First-principles data

MgNV3 in Pm-3m, #221 by PBEsol+SOC -> DOS near E_F (about ±0.2 eV) 1.482 states/eV per atom
Be2Hg2ZnS5 in I-4m2, -2.4% uniaxial strain along [110] by HSE06 hybrid DFT -> calculated smallest direct gap 2.019 eV